DFT results

With r2SCAN, we obtain for a neutral Zn vacancy (VZn) in tetragonal ZrPd6Zn (P4/mmm) (32-atom cell) a near-Fermi-level density of states (DOS, window half-width ≈ 0.4 eV) of 0.655 states/eV per atom. Calculations on TiRh2Al (I4/mmm) with PBEsol yield a near-Fermi-level density of states (DOS, window half-width ≈ 0.4 eV) of 0.417 states/eV per atom. Calculations on Ni incorporated on the Rh sublattice (NiRh) (site 2 of 2) in tetragonal Rh3In (I4/mmm) (3.7% Ni) with r2SCAN yield a near-Fermi-level density of states (DOS, window half-width ≈ 0.4 eV) of 0.991 states/eV per atom. With SCAN+rVV10, we obtain for tetragonal Mg6GaSn (P4/mmm) a near-Fermi-level density of states (DOS, window half-width ≈ 0.4 eV) of 0.371 states/eV per atom. Calculations on NbTi2Te6 (C2/m) with r²SCAN+rVV10 yield a near-Fermi-level density of states (DOS, window half-width ≈ 0.4 eV) of 0.546 states/eV per atom. Calculations on Mg incorporated on the Ti sublattice (MgTi) in rhombohedral Ti2NbTa2C5 (R-3m) (1 in 8) with PBEsol yield a near-Fermi-level density of states (DOS, window half-width ≈ 0.4 eV) of 0.281 states/eV per atom. With TM, we obtain for tetragonal U2Co2In (P4/mbm) a near-Fermi-level density of states (DOS, window half-width ≈ 0.4 eV) of 2.069 states/eV per atom. Calculations on an ultrathin sheet of Hf3TaSe8 with PBEsol yield a near-Fermi-level density of states (DOS, window half-width ≈ 0.4 eV) of 0.301 states/eV per atom. With PBEsol, we obtain for orthorhombic BaZnSn (Cmc2_1) a near-Fermi-level density of states (DOS, window half-width ≈ 0.4 eV) of 0.402 states/eV per atom. With PBEsol, we obtain for mcbirneyite (Cu3V2O8) a near-Fermi-level density of states (DOS, window half-width ≈ 0.4 eV) of 0.319 states/eV per atom, a spin polarization near the Fermi level of -37.26 % and a highest spin moment of any atom of 0.505 μB. With PBEsol, we obtain for a neutral Co vacancy in TaRuCo (P63/mmc) (36-atom cell) a near-Fermi-level density of states (DOS, window half-width ≈ 0.4 eV) of 0.722 states/eV per atom. Calculations on cubic AuCu4In (F-43m) with WC yield a near-Fermi-level density of states (DOS, window half-width ≈ 0.4 eV) of 0.330 states/eV per atom. Calculations on Ag incorporated on the Nb sublattice (AgNb) in L10 NbIr (1 in 16) with LDA yield a near-Fermi-level density of states (DOS, window half-width ≈ 0.4 eV) of 0.827 states/eV per atom. With vdW-DF2, we obtain for a neutral Ge interstitial in Sn2Si6C7Ge (R3m) (48-atom cell) a near-Fermi-level density of states (DOS, window half-width ≈ 0.4 eV) of 0.082 states/eV per atom. With LDA, we obtain for Ge incorporated on the C sublattice (GeC) (next to 1 Ti and 3 W) in trigonal WTiSiC3 (P3m1) (1 in 12) a near-Fermi-level density of states (DOS, window half-width ≈ 0.4 eV) of 0.339 states/eV per atom. Calculations on Ba incorporated on the Ca sublattice (BaCa) in tetragonal CaHfPd6 (P4/mmm) (1 in 4) with optB88-vdW yield a near-Fermi-level density of states (DOS, window half-width ≈ 0.4 eV) of 0.517 states/eV per atom.